[HSE06] oxygen vacancy near the interface of (0001)-oriented Al0.25Ga0.75N with Al2O3, 3.6 Å into the amorphous Al2O3 from interface 1, the Ga face, (0001), of Al0.25Ga0.75N against Al2O3, at a site bonded to 3 Al (remark: one site in one model; a metastable level; includes a wider rearrangement of the stack; not converged with the cell's size; a lower structure may be missing; this method missed its lab check): Fermi level position above the Al0.25Ga0.75N VBM where the stable charge state changes between +2 and +1 = 3.09 eV, Ec − E(+2/+1), Al0.25Ga0.75N = 0.62 eV, thermodynamic charge-state transition energy (+2/+1) measured from the valence band top of amorphous Al2O3 = 3.60 eV, CTL (+2/+1) depth below the a-Al2O3 CBM = 1.84 eV
[TASK] an N vacancy near the interface of Si3N4 on the polar faces of Al0.25Ga0.75N, 5.3 Å into the amorphous Si3N4 from interface 2, the N face, (000-1), of Al0.25Ga0.75N against Si3N4, at a site bonded to 3 Si (remark: one site in one model; a metastable level in HSE06; includes a wider rearrangement of the stack; not converged with the cell's size; the same calculation in HSE06 missed its lab check): Fermi level position above the Al0.25Ga0.75N VBM where the stable charge state changes between +3 and +2 = 1.80 eV